* vacant O site with NH introduced, near the interface of amorphous HfO2 on amorphous In2O3, at a depth of 6.5 Å in amorphous In2O3 from interface 1: TASK (remark: one site in one model; a metastable level in HSE06; the glass itself may hold the carrier; the passivant doesn't stay bonded at the defect; the same calculation in HSE06 missed its lab check) transition level above valence band of amorphous In2O3 (+2/+1) 0.27 eV, transition level above valence band of amorphous In2O3 (+1/0) 0.60 eV